compound	space group	system	functional	result
NbNiP	Pnma	(210) surface, no spin	r2SCAN meta-GGA	work function 4.4 eV
GdKNaO5Ta	P4/nmm, tetragonal	-	r2SCAN meta-GGA	bulk modulus 87 GPa